{"compound": "HfC", "space_group": "Fm-3m", "system": "Na migration by the vacancy mechanism, on Hf's site, paired with a vacancy of Hf", "method": "optB86b-vdW on r²SCAN geometries", "remark": "the same calculation in r2SCAN missed its lab check; a lower path may be missing", "activation energy of diffusion at a fixed vacancy concentration [eV]": 2.70}
{"compound": "β-Si₃N₄ (0001) surface without adsorbates", "system": "O atom (bonded to C; O-C 1.13 Å) of intact adsorbed Mo(CO)6, coverage = 0.67/nm2", "method": "PBEsol ΔSCF on r²SCAN+rVV10 geometries", "remark": "its lab check passed, but had no case like this; the surface is metastable, as it has a lower form; at best metastable, as a reacted form is lower; less sure, as electrons probably drifted into a level that the hole pulls down", "core-level O 1s binding energy (from the vacuum level of the adsorbate-free surface, calibrated to one measured line) [eV]": 539.72}
{"compound": "La₃Cd₂As₆", "space_group": "#12", "system": "structure optimized with r2SCAN, axes chosen so that a > c > b", "method": "PBEsol", "mean Fermi velocity [×10⁵ m/s]": 11.5}
{"compound": "4H-silicon carbide", "space_group": "#186", "system": "substitutional Nb impurity at the Si site (NbSi), 4H polytype, charge 0, spin 1/2, on the quasi-cubic site of Si, about C1 symmetry, nucleus: Si with 4 C at 1.85 to 1.89 Å, 3.16 Å from the atom with the most spin", "method": "HSE06", "remark": "not fully relaxed; the isotropic part lacks core polarization", "principal ²⁹Si hyperfine value (smallest in size) [MHz]": -45.3, "principal ²⁹Si hyperfine value (middle in size) [MHz]": -45.7, "principal ²⁹Si hyperfine value (largest in size) [MHz]": -52.6}
{"compound": "(0001)-oriented α-Al₂O₃ with a hydroxylated surface (15.3 bridging OH sites/nm²)", "system": "band of the Hf-O stretch of OH bonded to Hf (mixed with the motion of the slab's own bonds; 3 modes per cell) at the reacting site before the step O-H* + O-Hf(OH)3* → (O)2Hf(OH)2* + H2O (earlier: HfCl4 binds at O-H and loses Cl as HCl, then H2O replaces the grafted group's Cl with OH, releasing HCl (three times)), lateral cell size 1.4 nm²", "method": "PBEsol", "remark": "such values missed their lab check in r2SCAN+rVV10; less sure, as it couples to atoms that were held", "harmonic wavenumber (intensity-weighted mean) [cm-1]": 578}
{"compound": "amorphous In-Ga-Zn oxide (In:Ga:Zn = 1:3:2)", "system": "O atom (neighbours Ga at 1.86 Å (which has 4 O), Zn at 1.94 Å (4 O), In at 2.14 Å (5 O)), defect-free, quenched sample 5, 1 eV broadening, energy scale calibrated to ZnO's measured peak", "method": "r²SCAN with a full core hole", "remark": "such values missed their lab check; a learned potential made the glass", "onset of the O K-edge absorption (where the cross-section reaches 0.25 Mb) [eV]": 532.02, "centroid of the O K-edge absorption (over 528 to 548 eV) [eV]": 538.40, "peak energy of the O K-edge absorption (1st of 3 peaks) [eV]": 533.5, "peak energy of the O K-edge absorption (2nd of 3 peaks) [eV]": 538.0, "peak energy of the O K-edge absorption (3rd of 3 peaks) [eV]": 544.0}
{"compound": "gaseous Fe(C6H12NS2)3 (C6H12NS2 has SMILES CCN(C(=S)[S-])C(C)C)", "system": "from the crystal with space group P21/c, 4 formula units per primitive cell", "method": "r²SCAN on an unrelaxed geometry taken from a crystal", "energy of the S = 3/2 state relative to the S = 1/2 state [kJ/mol]": 54, "energy of the S = 5/2 state relative to the S = 1/2 state [kJ/mol]": 61}
{"compound": "adsorbed molybdenum cluster of 6 atoms on clean monoclinic WO₃(001)", "system": "most stable cluster geometry obtained, surface reaction not included", "method": "HSE06+D3(BJ)//r²SCAN+rVV10", "remark": "the same calculation in r2SCAN+rVV10 missed its lab check; an atom lies within the surface", "binding energy per atom against free atoms (positive if bound) [eV]": 3.86, "energy to split into adsorbed clusters of 4 and 2 atoms [eV]": 1.17}